Simulation summary

With DFT (r2SCAN), we obtain for a copper substitutional on silicon in 4H-SiC (space group P6₃mc) (at the h site of Si, total magnetic moment 2 μ_B for q = -1 and 1 μ_B for q = -2) a configuration coordinate displacement ΔQ for the -1/-2 transition of 0.71 amu^½ Å and a largest single-atom relaxation between charge states -1 and -2 of 0.05 Å.